First-principles data

At the LAK on r2SCAN geometries level, an In atom (bonded to 6 O; 2.96 Å from the defect) at an O vacancy holding two H (charge +2; as one H on metal and a hydroxyl; the missing O was bonded to 3 In; nearest metals In at 1.9 Å, In at 2.2 Å, In at 2.7 Å, In at 3.1 Å and In at 3.3 Å) in amorphous In-Zn oxide (In:Zn = 5:1) (remark: such values missed their lab check, which had only other elements; a learned potential made the glass) shows a ¹¹⁵In nuclear quadrupole coupling constant (C_Q) of 191 MHz. At the r2SCAN+rVV10 level, Mn_Si at the coincidence-site interface between C54 TiSi₂(001) and bilayer graphene (substituting for Si 2.0 Å from the interface plane, one solute atom per 0.59 nm², matched at 1:4 surface cells, rotated by 0.1°, graphene strained by -2.8% and -3.4%, with a the shortest axis and c the longest) (remark: not checked against measurements; an idealized interface, with no sites tried inside the graphene) shows a solute binding energy relative to a substitutional site in bulk TiSi₂, negative if bound of -1.83 eV.